Simulation summary

When a freestanding (001)-oriented ZrO2 thin film 2 cation layers thick, cut from the ferroelectric orthorhombic Pca2_1 phase (polar c axis, OH⁻ groups added to the positive face and H⁺ ions to the negative face, 1 of each per 27 Å² surface cell) is calculated with r²SCAN+rVV10 (remark: not checked against measurements; it may have no barrier to the lower form; only metastable), the cation interlayer relaxation Δd_1,2 vs. bulk (counted from the P+ surface) is -6.1 %.
We ran r²SCAN+rVV10 on a freestanding (111)-oriented Hf0.5Zr0.5O2 thin film 5 cation layers thick, cut from the ferroelectric orthorhombic Pca2_1 phase (P ∥ c, alt. Hf/Zr planes, O swapped for NH on both sides, 4 per side per 45 Å²) (remark: not checked against measurements) and found that its cation interlayer relaxation Δd_1,2 vs. bulk (counted from the P+ surface) is -1.6 %, its cation interlayer relaxation Δd_2,3 vs. bulk (counted from the P+ surface) is 0.5 %, its cation interlayer relaxation Δd_3,4 vs. bulk (counted from the P+ surface) is 0.8 % and its cation interlayer relaxation Δd_4,5 vs. bulk (counted from the P+ surface) is -1.1 %.
We ran r²SCAN+rVV10 on a substrate-free HfO2 film 8 cation layers thick, cut parallel to the (011) plane of the monoclinic P21/c crystal (1 × (2 N replacing 3 O) per surface in a 37 Å² cell) (remark: not checked against measurements) and found that its interlayer relaxation between cation layers 1 and 2 relative to the bulk (numbered from the surface, averaged over both faces) is -11.6 %, its interlayer relaxation between cation layers 2 and 3 relative to the bulk (numbered from the surface, averaged over both faces) is 1.7 %, its interlayer relaxation between cation layers 3 and 4 relative to the bulk (numbered from the surface, averaged over both faces) is 0.1 % and its interlayer relaxation between cation layers 4 and 5 relative to the bulk (numbered from the surface, averaged over both faces) is 0.4 %.